Formula  Case  Theory  Remark  Calculated mean energy of the lowest majority-spin Re d level in the gap (above the valence band edge) [eV]  Calculated bottom of the lowest majority-spin Re d level in the gap (above the valence band edge) [eV]  Calculated top of the lowest majority-spin Re d level in the gap (above the valence band edge) [eV]  Filling of the lowest majority-spin Re d level in the gap [%]  Share on Re of the lowest majority-spin Re d level in the gap [%]
Re-substituted ZnO (P63mc, Zn-site dopant fraction 2.78%, dopant concentration 1.2×10²¹ cm⁻³)  dopants neutral and periodically arranged, cell fixed at undoped r2SCAN, Wyckoff site symmetry 1, no SOC  TASK on r2SCAN geometries  not checked against measurements; another form is close in energy, and other methods may prefer it  0.27  0.26  0.29  100  60